When the reaction Hf(NMe2)4 → Hf(NMe2)3* + NMe2* (Hf(NMe2)4 = tetrakis(dimethylamido)hafnium) at a full inhibitor layer of benzaldehyde (bound by benzaldehyde → C7H5O* + ½ H2; 2.5 per nm²) on bare Ru(0001) (1.57 nm² cell) is calculated with rev-vdW-DF2//r²SCAN+rVV10 (remark: not checked against measurements; the inhibitors move aside, over an unknown barrier), the reaction energy to the adsorbed products, relative to the separated reactants is 0.33 eV. We ran r²SCAN on the 105° asymmetrical (3 -1 -4)//(-1 -5 4) grain boundary in TiSi2 (C54) (with a the shortest axis and c the longest) and found that its radius of the largest sphere containing no nuclei is 2.27 angstrom. We ran r²SCAN ΔSCF on r²SCAN+rVV10 geometries on a Hf atom (in C3H9HfNO; bonded to O and N, and to 2 O of the surface) of the adsorbed product of the step (O)2Hf(NEtMe)2* + H2O → (O)2Hf(NEtMe)(OH)* + HNEtMe (earlier: Hf(NEtMe)4 binds at O-H and loses NEtMe as HNEtMe, then the grafted group loses NEtMe as HNEtMe to another O-H) on SiO2 (amorphous, 4.1 surface OH per nm²) (coverage 0.69 per nm²) (remark: not checked against measurements; one small patch, and a learned potential made the glass; the surface is metastable, as it has a lower form; the product may have lower forms; less sure for a transition metal in a compound) and found that its Hf 4f7/2 core-level shift with respect to Hf bound to 4 N in gas-phase TEMAH is 1.97 eV, its initial-state part of the Hf 4f7/2 shift (relative to Hf bonded to 4 N in gaseous Hf(NEtMe)4) is 1.91 eV and its final-state (screening) part of the Hf 4f7/2 shift (relative to Hf bonded to 4 N in gaseous Hf(NEtMe)4) is 0.06 eV. When tantalum-doped 2H-MoS2 (P63/mmc) at a doping concentration of 2.3×10²¹ cm⁻³ (12.5% of Mo sites) (bulk layered crystal, periodic array of neutral dopants, at the undoped r2SCAN+rVV10 lattice, no spin-orbit coupling) is calculated with r²SCAN on r²SCAN+rVV10 geometries (remark: the same calculation in HSE06 missed its lab check), the calculated hole-induced band gap change in the pristine host (jellium model, equal carrier density) is 0.022 eV, the hole effective mass from the plasma frequency (undoped host in jellium, same p) is 0.977 m_e and the ħω_p (unscreened, undoped host with jellium background, equal hole density) is 1.80 eV. When electron attachment to an isolated Rh(NH2)3 molecule with dissociation into neutral Rh(NH2)2 and the NH2⁻ anion is calculated with CCSD(T)//ωB97X-D3(BJ) (remark: not checked against measurements), the thermochemical onset at 0 K is 2.26 eV. We ran harmonic transition-state theory on r²SCAN+rVV10//rev-vdW-DF2 on the reaction AlH(N(CH3)2)* → Al(N(CH3)2)* + H* on Al/Co-terminated CoAl(110) (remark: the same calculation in rev-vdW-DF2 missed its lab check on barriers; the slab's lower magnetic state isn't used) and found that its log10 of the reverse rate constant in s⁻¹ at 300 °C, per site at unit coverages is 12.0. We ran r²SCAN + defect scattering theory on a germanium-for-nickel substitution (Ge_{Ni}) in nickel monoaluminide [Pm-3m] (remark: not checked against measurements) and found that its specific residual resistivity (dilute limit) is 4.36 μΩ cm per at.%. We ran rev-vdW-DF2 on solid C12H26Br2N2Si (SMILES CC1C(C)N(C(C)(C)C)[Si](Br)(Br)N1C(C)(C)C) (molecular crystal, space group P21/c, 4 formula units per primitive cell, an ordered model of a disordered crystal) and found that its mean Si-Br bond length is 2.267 angstrom, its mean Si-N bond length is 1.705 angstrom, its smallest intermolecular H–H separation is 2.11 angstrom, its shortest intermolecular d(Br···H) is 2.95 angstrom and its smallest intermolecular Br–Br separation is 3.64 angstrom. We ran HSE06 on r²SCAN+rVV10 geometries on the 180° DW on (100) in o-Zr0.75Hf0.25O2 (Pca21) (with the tetragonal pattern kept and the polar layers in register, cations ordered with one Hf in each 12-atom cell) (remark: not checked against measurements; the cell's two walls differ) and found that its DW energy is 181.1 mJ/m² and its DW motion barrier for a uniform one-step displacement of the whole wall, O confined to its cation tetrahedron is 99.5 mJ/m². We ran r²SCAN on a Zn atom (bonded to 4 O; 3.87 Å from the defect) at an O vacancy holding one H (charge -1; as H on metal; the missing O was bonded to 2 In and 2 Zn; nearest metals Zn at 1.9 Å, Zn at 2.0 Å, In at 2.2 Å, In at 2.4 Å and Zn at 3.3 Å) in In-Zn-O in the amorphous phase (In:Zn at. ratio 1:2) (remark: such values missed their lab check; a learned potential made the glass; it may ionize in a larger cell; metals trap two of the electrons, and in HSE06 such forms are almost never as stable as charge +1) and found that its nuclear quadrupole coupling constant C_Q of ⁶⁷Zn is 18.6 MHz and its quadrupole asymmetry parameter η is 0.41. We ran RPBE on rescaled PBEsol geometries on a (112) slab of nickel disilicide (fluorite structure, unreconstructed, terrace ending in a whole Si-Ni-Si layer, vicinal to (111), third lowest-energy edge termination in PBEsol at midway chemical potentials, whose least coordinated atom is Ni with 4 neighbours, with 1 fewer Si atom per period than the crystal and its terraces would have) (remark: not checked against measurements) and found that its WF is 4.3 eV. We ran PBE0-D3(BJ)//ωB97X-D3(BJ) on the gas-phase electron–AsH2I collision process yielding the AsH2⁺ fragment ion, a neutral I atom and 2 free electrons (remark: not checked against measurements) and found that its thermochemical onset at 0 K is 11.60 eV. We ran B2GP-PLYP-D3(BJ)//ωB97X-D3(BJ) on the dissociative (e,2e) ionization of gas-phase Ru(PH3) to PH3⁺ and neutral Ru (remark: not checked against measurements; a species has a lower, rearranged form; an atom's spin-orbit lowering may be too small) and found that its thermochemical onset at 0 K is 10.93 eV. We ran transition-state theory on rev-vdW-DF2//r²SCAN+rVV10 on the reaction Mo(cht)(CO)2* + H2 → Mo(cht)(CO)2(H2) (which leaves the surface) on amorphous Al2O3 with 7.2 OH per nm², carrying the product of Mo(cht)(CO)3 → Mo(cht)(CO)2* + CO (1.11 nm² cell, gas at 10 Pa) (remark: not checked against measurements; one patch of a glass that a learned potential made; the slab has a lower form) and found that its log10 of the net rate per site in s⁻¹ at 150 °C, ignoring competing reactions is -6.0, its log10 of the net rate per site in s⁻¹ at 250 °C, ignoring competing reactions is -4.0, its log10 of the net rate per site in s⁻¹ at 350 °C, ignoring competing reactions is -2.7 and its log10 of the net rate per site in s⁻¹ at 450 °C, ignoring competing reactions is -1.8. When the reaction La* + NMe3(g) → La(NMe3)* at a top La atom (originally bonded to 9 F) on (0001) LaF3 (1.33 nm² cell) is calculated with RPBE//r²SCAN+rVV10 (remark: not checked against measurements), the reaction energy ΔE for taking up the ligand is -0.02 eV. We ran ωB97M-V//ωB97X-D3(BJ) on the gas-phase dissociative ionization e⁻ + VCl3(NMe2) → VCl3 + NMe2⁺ + 2 e⁻ (remark: not checked against measurements; a ground state's spin is unsure; the ion is taken intact, though it has a lower isomer) and found that its thermochemical onset at 0 K is 11.36 eV.